Ge3Te4 (R-3m)
functional: DFT-r2SCAN
volume per atom: 28.1 Å^3/atom

Sn₂ZrS₄ (Pbam, orthorhombic)
functional: r2SCAN+rVV10
volume per atom: 26.0 Å^3/atom

Y8Al7CrO24 (P-1)
functional: r2SCAN0
volume per atom: 10.1 Å^3/atom

Nb₄NiSe₈ (P6₃/mmc, hexagonal)
functional: r2SCAN+rVV10
volume per atom: 20.0 Å^3/atom